Calculated properties

Task: estimate the r2SCAN meta-GGA result for a neutral Pt-on-Ni antisite (next to 4 Ni and 8 Pt) in monoclinic Ni₃Pt₄Mo [C2/m] (32 atoms/cell) (remark: doubtful).
Answer: total spin magnetic moment of the cell 10.6 Bohr magnetons

Task: estimate the r2SCAN+D3(BJ)-ATM result for a neutral vacancy on the Mg sublattice in tetragonal AlRu₄Sc₂Mg [P4/mmm] (32-atom cell, chemical potentials of the pure elements).
Answer: formation enthalpy 3.47 eV